## CuIn2 (space group Fm-3m), on the lattice of AuIn2
PET-OMat-S (machine-learned potential) results
remark: without LO-TO splitting
highest-frequency Γ mode without LO–TO splitting: 98 cm^-1